We ran r2SCAN+D4 on C$_2$N$_4$S$_2$ (C2/m, #12) and found that its E$_{latt}$ is 78.6 kJ mol⁻¹ and its lattice energy E$_{latt}$ excluding the dispersion term is 39.2 kJ mol⁻¹.

When C2SbH7 (Pmn21) is calculated with r2SCAN+D4, the E$_{latt}$ is 36.0 kJ mol⁻¹.